Calculated properties

Calculations on PtNiF2 [R-3m] (+2.4% biaxial strain in the (0001) plane) with rev-vdW-DF2 yield a calculated bandgap of 0.00 eV.